RPBE//r2SCAN+rVV10 run on α-cristobalite SiO2(101) terminated by 4.9 non-geminal single silanol groups per nm², reaction O-AlEt2* + O3 → O-AlEt(CH2CH2-OOOH)* (oxidant's insertion; following O-H* + AlEt3 → O-AlEt2* + C2H6; the grafted Al is bonded to one O and one OH of the surface), 1.63 nm² cell (remark: not checked against measurements; a higher saddle may lie on the way; a lower path may exist; a spin crossing wasn't calculated; a structure isn't fully relaxed; an electron probably moves on adsorption; its electronic state is in doubt; one determinant describes ozone poorly; the surface has already gained unpaired spins) finished: forward reaction barrier from the adsorbed state = 0.64 eV